Calculated properties

Crystal  Case  Method  Remark  Shortest bond length C-F [Å]  Longest bond length C-F [Å]  Bond length C-C [Å]  Height above the adsorbate-free surface's top heavy atom [Å]
bare Cu2O(111)  C atom (in C5HF6O2; bonded to 3 F and C; one of 2 alike) of reacted hexafluoroacetylacetone (enol) (split into C5HF6O2 (on Cu) and H (on O)), coverage 0.81 per nm²  r2SCAN+rVV10  another termination may be more stable; the surface is metastable, as it has a lower form; includes a rearrangement of the slab; other products may be lower  1.33  1.35  1.54  2.8